Calculated properties

| crystal | symmetry | case | functional | result | observed |
|---|---|---|---|---|---|
| Na₂YO₂ | P-3m1 | (0001) face | r2SCAN+rVV10 | surface energy γ 0.43 J m⁻² | - |
| HfN | P63/mmc | - | PBEsol | bulk modulus K 282 GPa | HfN (Fm-3m): bulk modulus 260 GPa |
| BaBi₂O₆ | P-31m | - | HSE06 | calculated VBM–CBM gap 2.84 eV | optical gap 2.6 eV (diffuse reflectance) |
| Tl2SnCl6 | Fm-3m | - | r2SCAN | net spin moment 0.00 Bohr magnetons per atom | - |
| RaNiO(O₂) | P2₁/m | - | HSE06 | volume per atom 15.7 Å³/atom | - |
| Li₁₄Mg₄Cd₂ZnSi₇Te₂₈ | Cm | - | r2SCAN with the gap of HSE06, with independent particles | film k at 248 nm 1.51; film refractive index at 248 nm 2.70 | - |
| ScNb₄B₆P₂ | P-6m2 | - | r2SCAN | net spin moment 0.00 Bohr magnetons per atom | - |
| W₄ReN₃ | P3m1 | - | r2SCAN | density 17.42 g cm⁻³; energy relative to the most stable decomposition products 97 meV per atom; cohesive energy of the solid 6.99 eV per atom; N(EF) 0.28 per eV per atom | - |
| NaCu₃TiSe₄ | Cm | - | HSE06 | ΔHf -0.83 eV per atom | - |
| Ge₂ON₂ | Imm2 | - | a calculation of effective masses (r2SCAN on HSE06's structure, without spin-orbit coupling) | abs(Ec↑ − Ec↓) 0.00 eV; CB to CB+1 separation ΔE at the CBM k-point 1.59 eV; smallest energy separation to the next band among states near the valence band maximum 0.72 eV; hole effective mass in the lightest direction 0.82 m_e; highest hole effective mass in any crystal direction 3.84 m_e; energy separation between the VBM and the opposite-spin valence band edge 0.00 eV | - |
| Pb₃Bi₂Te₆ | C2/m | (20-1) face | r2SCAN | surface energy γ 0.22 J m⁻² | - |
| Bi₂O₂Te (bismuth oxytelluride) | Amm2 | - | r2SCAN | density 8.61 g cm⁻³; energy relative to the most stable decomposition products 56 meV per atom; cohesive energy of the solid 3.40 eV per atom | - |
| Ni₃PdPt₂O₉ | P-3 | - | r2SCAN+U | ΔHf -0.90 eV per atom | - |
| ScAsSe | P4/nmm | - | r2SCAN | volume per atom 19.6 Å³/atom | - |
| ZrPtPb | F-43m | temperature: 300 | derived from AMSET without the carriers' screening of phonons (r2SCAN's bands fitted to HSE06's, with spin-orbit coupling), and from the phonons' Boltzmann equation (r2SCAN) | ZT_max (p-type, T = 900 K, κph scaled from 300 K) 0.95 | - |
| SnBNSe | P2₁ | - | r2SCAN+rVV10 | ΔHf -0.90 eV per atom | - |
| PdGe₃O₈ | Cmmm | - | HSE06 | net spin moment 0.00 Bohr magnetons per atom | - |
| CuPt-ordered Ga₂AsP | - | - | r2SCAN | net spin moment 0.00 Bohr magnetons per atom | - |
| Pd2Ga2O7 | P2/m | - | r2SCAN | density 6.54 g cm⁻³; energy relative to the most stable decomposition products 13 meV per atom; cohesive energy of the solid 4.25 eV per atom | - |
| CuZn₂AlTe₄ | I-4 | - | r2SCAN | shear modulus 26 GPa; elastic modulus 67 GPa | - |
| PbCu2O2 | C2/c | temperature: 300, mass of: Pb, mass: 64.0 | Boltzmann equation in the hybrid HSE06, with Pb's mass set to 64 | off-diagonal share of the phonon thermal conductivity at 300 K in an HSE06 BTE calculation with the mass of one atomic species changed 5.36 %; relative contribution of four-phonon processes to the scattering of heat-carrying modes at 300 K, from the HSE06 Boltzmann transport equation with the atomic mass of one element modified 14.5 %; κL-weighted median phonon MFP at 300 K (HSE06 BTE, one element's atomic mass modified) 23.8 nm; a-axis phonon thermal conductivity κph at T = 300 K from HSE06 Boltzmann transport with one element's mass artificially changed 3.36 W m⁻¹ K⁻¹; κph,b (300 K, HSE06 BTE, modified mass for one atomic species) 4.04 W m⁻¹ K⁻¹; c-axis κL at 300 K (HSE06, phonon BTE, one element's mass modified) 3.64 W m⁻¹ K⁻¹ | - |
| CaGa2Si2As2 | P-3m1 | - | r2SCAN+rVV10 | ΔHf -0.54 eV per atom | - |
| Rb₂Te₂ | Pbam | - | an independent-particle absorption spectrum (r2SCAN+rVV10, shifted to HSE06's gap) | calculated absorption onset relative to the band gap 0.59 eV; birefringence at a wavelength of 589 nm 1.577; refractive index n (λ = 589 nm) 3.03 | - |
| Cs₂Hg₁₅Cd₂ | R-3m | - | r2SCAN | mean imaginary relative permittivity ε″ due to interband transitions in the 800–2500 nm range 28.4; mean absorption cross section per unit volume of a small sphere in water at wavelengths from 700 to 1350 nm 4.9 μm² per μm³; mean absorption cross section per unit volume of a small sphere in water at wavelengths from 400 to 700 nm 14.4 μm² per μm³ | - |
| Zn₃Al₂Si₇Se₄ | P-4m2 | temperature: 300, grain: 20 | Boltzmann equation in PET-MAD, on a structure that the potential relaxed and DFT didn't | MLIP-BTE fraction of phonon thermal conductivity arising from intermode tunneling at 300 K 1.35 %; proportion of heat-carrying phonon scattering due to 4-phonon interactions at 300 K (Peierls-Boltzmann equation, machine-learning force field) 10.8 %; phonon MFP at 50% of cumulative κL at 300 K from the Boltzmann transport equation with an MLIP 66.8 nm; 300 K lattice thermal conductivity (LTC) along a from the Peierls–Boltzmann equation using a machine-learned potential 16.94 W m⁻¹ K⁻¹; lattice contribution to the thermal conductivity along b at 300 K (Boltzmann transport, ML interatomic potential) 16.94 W m⁻¹ K⁻¹; lattice contribution to the c-axis thermal conductivity at 300 K from Boltzmann transport theory with a machine learning potential (MLP) 7.93 W m⁻¹ K⁻¹ | - |
| TiMo₂ | I4/mmm | - | r2SCAN | ΔHf -0.15 eV per atom | - |
| Au₃NbTe₃Se | R3m | - | r2SCAN+rVV10 | net spin moment 0.00 Bohr magnetons per atom | - |
| NaSr₂Zr₂TaN₆ | C2/m | temperature: 300, bands: hse06, carriers: electrons, doping: 19 | r2SCAN's bands fitted to HSE06's (with spin-orbit coupling) | band gap used in the calculation (HSE06 with spin-orbit coupling) 1.52 eV | - |
| LiHfIrSi | F-43m | temperature: 300, mass of: Li, mass: 1.0 | Boltzmann equation in PET-MAD, on a structure that the potential relaxed and DFT didn't, with Li's mass set to 1 | average κL at 300 K (MLIP, BTE, one element's mass modified) 5.28 W m⁻¹ K⁻¹; phonon thermal conductivity κph in the best heat-conducting direction at 300 K with the mass of one atomic species altered (Boltzmann transport, machine learning interatomic potential) 5.28 W m⁻¹ K⁻¹; Boltzmann-transport lattice thermal conductivity κl along the poorest-conducting direction at 300 K from a machine-learned force field after mass substitution on one element 5.28 W m⁻¹ K⁻¹; ratio of κph along the most conductive direction to that along the least conductive at 300 K with one element assigned a different mass (Boltzmann transport, ML force field) 1.00; isotopically pure κ_lat at 300 K (orientational average, phonon BTE, machine-learned force field, mass substitution on one element) 5.38 W m⁻¹ K⁻¹; average phonon linewidth-to-frequency ratio at 300 K from the Boltzmann transport equation using a machine-learned potential with the mass of one element altered 1.01 % | - |
| Cu₂ZnO₄ | I4₁/amd | - | r2SCAN+U | density 5.59 g cm⁻³; energy relative to the most stable decomposition products 75 meV per atom | - |
| Hf₃RuOs₂ | P4/mmm | - | phonons alone in r2SCAN, at 300 K | electron mean free path λ at 300 K (r2SCAN) 63.6 nm | - |
| ZnIn₇Ga₂ON₉ | Cm | - | r2SCAN | calculated VBM–CBM gap 0.07 eV | - |